First-principles data

With harmonic transition-state theory on rev-vdW-DF2, we obtain for the carbon-depositing step CCHCH(O)CHCCC* → CCHCH(O)CHCC* + C* on the (10-11) face of ruthenium (remark: this method missed its lab check on barriers) a log10 k_fwd (s⁻¹) at 200 °C of -1.2, a log10 k_fwd (s⁻¹) at 300 °C of 1.3, a log10 k_fwd (s⁻¹) at 400 °C of 3.1 and a log10 k_b (s⁻¹ per site, unit coverages) at 300 °C of -5.9. With harmonic transition-state theory on optB88-vdW//rev-vdW-DF2, we obtain for the reaction Mo(NH2)Br2* → Mo(HBr)(NH)Br* on Mo/N-terminated β-Mo2N(001) (remark: the same calculation in rev-vdW-DF2 missed its lab check on barriers; only an estimate, as no saddle converged) a log10 k_fwd (s⁻¹) at 200 °C of -7.8, a log10 k_fwd (s⁻¹) at 300 °C of -4.1 and a log10 k_fwd (s⁻¹) at 400 °C of -1.4. With harmonic transition-state theory on optB88-vdW//rev-vdW-DF2, we obtain for the Mo(CO)(NO)* fragmentation step giving Mo(CO)* + NO* on an Mo(321) slab (remark: the same calculation in rev-vdW-DF2 missed its lab check on barriers) a log10 k_fwd (s⁻¹) at 200 °C of 5.8, a log10 k_fwd (s⁻¹) at 300 °C of 7.1, a log10 k_fwd (s⁻¹) at 400 °C of 8.0 and a log10 k_b (s⁻¹ per site, unit coverages) at 300 °C of 10.9. Calculations on the reaction Al(CH3CH(CH2)CH3)2(Me-amd)* → Al(CH3CH(CH2)CH3)2* + Me-amd* on Al-terminated θ-CuAl2(001) (Me-amd: N,N'-dimethylacetamidinate) with harmonic transition-state theory on RPBE//rev-vdW-DF2 (remark: the path may rise further; only an estimate, as no saddle converged; the reactant is unbound in this method, so this means little) yield a log10 k_fwd (s⁻¹) at 200 °C of 2.0, a log10 k_fwd (s⁻¹) at 300 °C of 3.9 and a log10 k_fwd (s⁻¹) at 400 °C of 5.3.